Calculated properties

PbAgSeF in No. 129 ((001)-plane biaxial strain: -1%) was studied in WC, where its calculated smallest valence-to-conduction band gap at the same k-point equals 1.518 eV.
CN in No. 187 was studied in DFT (PBEsol), where its V/N equals 5.8 Å3/atom.